Calculated properties

Compound & Symmetry & Case & Method & Remark & Result \\
\hline
Ta2MoS6 & C2/m & - & r2SCAN+rVV10 & - & occupation n_5d per Ta atom 3.7; occupation n_4d per Mo atom 5.2; Mo 4d-band center vs. E$_F$ (occupied states) -3.01 eV; occupation n_3p per S atom 4.4; S 3p-band center vs. E$_F$ (occupied states) -3.54 eV \\
tetragonal MoPdV$_2$ & P4/mmm & - & DFT (r2SCAN) & - & volume 14 Å3/atom \\
monoclinic BrI$_5$Rb$_6$ & C2/m & - & r2SCAN+rVV10 & - & calculated spin-orbit-corrected direct band-gap energy 4.11 eV \\
tetragonal Ir$_5$Mg$_3$Si$_2$ & P4/mbm & - & DFT (r2SCAN) & - & electronic density of states N(E$_F$) with SO coupling 0.31 per eV per atom; cohesive energy with SOC 5.16 eV/atom \\
monoclinic Ca$_{15}$Ir$_4$NiO$_{24}$ & C2 & 193Ir Mössbauer spectrum & DFT (r2SCAN) & - & mean isomer shift δ with respect to metallic iridium -0.74 mm/s \\
tetragonal Cl$_4$I$_2$K$_2$Te & I4/m & - & r2SCAN+rVV10 & - & formation energy per atom -1.3 eV/atom \\
anosovite-type N$_5$Ta$_3$ & - & - & GW (G0W0 from r2SCAN) & - & calculated min. direct gap 2.45 eV; quasi-particle pole strength at the valence band top 0.76; quasiparticle renormalization factor Z at the CBM 0.79; bandgap calculated with spin–orbit coupling (SOC) 2.20 eV; calculated spin-orbit-corrected direct band-gap energy 2.45 eV \\
tetragonal FHg & I4/mmm & - & r2SCAN+rVV10 & - & closest Hg–F contact distance 2.16 Å \\
orthorhombic Ag$_8$GaIn$_4$ & Pmm2 & - & DFT (r2SCAN) & - & width of the energy range where the principal components of Re ε differ in sign 0.00 eV; mean interband ε″ (800–2500 nm) 64 \\
orthorhombic Ag$_6$LaZn$_6$ & Immm & - & DFT (r2SCAN) & - & volume 17 Å3/atom \\
TaRh2Pt & P4/mmm & - & DFT (r2SCAN) & - & formation energy per atom -0.7 eV/atom \\
Ba2SrAlSi2 & Ibam & - & DFT (r2SCAN) & - & saturation magnetization 0.057 T; spin polarization at the Fermi level 82 % \\
hexagonal BaGaIn & P$\bar{6}$m2 & - & DFT (r2SCAN) & - & N(E$_F$) 0.52 per eV per atom \\
trigonal Se$_4$Te$_2$W$_3$ & P3m1 & - & hybrid DFT (HSE06) & - & calculated min. direct gap 1.09 eV; bandgap calculated with spin–orbit coupling (SOC) 0.76 eV; calculated spin-orbit-corrected direct band-gap energy 0.76 eV \\
monoclinic C$_3$Cr$_2$Er$_2$ & C2/m & - & DFT (r2SCAN) & 4f moments left out & relative change in magnetic moment per unit volumetric strain, (dM/M)/(dV/V) 4.70; incompressibility K 162 GPa \\
monoclinic CuNi$_4$Si & C2/m & - & DFT (r2SCAN) & - & elastic constant C$_{11}$ 310 GPa; elastic constant C$_{12}$ 138 GPa; elastic constant C$_{13}$ 171 GPa; elastic constant C$_{22}$ 328 GPa; elastic constant C$_{23}$ 179 GPa; elastic constant C$_{33}$ 304 GPa \\